{"compound": "antifluorite dimagnesium germanide", "space_group": "Fm-3m", "method": "HSE06", "calculated Eg^dir [eV]": 1.75, "measured": "smallest direct gap 1.6 eV (fluorite, Γ15 to Γ1 transition, from optical spectra)"}
{"compound": "RbSnP", "space_group": "P63mc", "method": "r2SCAN+rVV10", "net magnetic moment μ [Bohr magnetons per atom]": 0.00}
{"compound": "orthorhombic AgGaTeSe", "space_group": "I212121", "method": "r²SCAN", "highest principal lattice thermal conductivity (LTC) at 300 K from an r2SCAN phonon BTE calculation [W/(m K)]": 0.76}
{"compound": "beta-Sr2SiO4", "space_group": "P21/c", "method": "Boltzmann equation in r2SCAN", "wave-like tunneling fraction of the lattice thermal conductivity at 300 K calculated with r2SCAN [%]": 23.34, "lattice thermal conductivity anisotropy ratio κ_max/κ_min at 300 K (BTE, r2SCAN)": 1.57, "lattice contribution to the thermal conductivity along the least conducting axis at 300 K, calculated by solving the BTE with the r²SCAN functional [W/(m K)]": 1.50, "mean phonon Γ/ω (r2SCAN, 300 K) [%]": 3.3, "directionally averaged lattice thermal conductivity κL at 300 K from the r2SCAN phonon BTE [W/(m K)]": 1.85}